In8 Se1 in I4/mmm, tetragonal, (100) surface, 11.3 Å thin film by HSE06 => calculated E_gap 0.00 eV
Ba3 Ni2 O6 in I4/mmm, tetragonal by HSE06 => calculated E_gap 0.00 eV
NiSeS in P213, (001) surface, 11.3 Å film by r2SCAN+rVV10 => calculated E_gap 0.00 eV
Ca1 O8 P2 Zr1 in C2/m, monoclinic by r2SCAN => calculated E_gap 4.32 eV